DFT results

We ran LAK on r2SCAN geometries on an O atom (bonded to 2 In and 2 Zn; 2.81 Å from the defect) at an O vacancy holding two H (charge +2; as one H on metal and a hydroxyl; the missing O was bonded to 2 In, 1 Ga and 1 Zn; nearest metals Ga at 2.0 Å, In at 2.2 Å, Zn at 2.5 Å, In at 2.5 Å and Zn at 3.2 Å) in non-crystalline InGaZnO4 (remark: such values missed their lab check; a learned potential made the glass; the sign means little, as η is near 1) and found that its C_Q(¹⁷O) is -2.11 MHz.